| crystal | system | method | remark | vertical level above valence band of In0.5Ga0.5As (charge -1 to -2) [eV] | relaxation energy after the vertical transition (charge -1 to -2) [eV] | vertical level above valence band of In0.5Ga0.5As (charge -2 to -1) [eV] | relaxation energy after the vertical transition (charge -2 to -1) [eV] | mass-weighted displacement ΔQ between the charge states (-1/-2) [amu^½ Å] |
|---|---|---|---|---|---|---|---|---|
| near-interface indium vacancy in the Al2O3/As-terminated In0.5Ga0.5As(001) stack | 8.4 Å deep in In0.5Ga0.5As at the lower interface 2, As-terminated In0.5Ga0.5As(001)/Al2O3, 4 As neighbours | hybrid DFT (HSE06) | one site in one model; a metastable level; a broken-symmetry spin state; this method missed its lab check | 0.53 | 0.19 | 0.17 | 0.17 | 4.3 |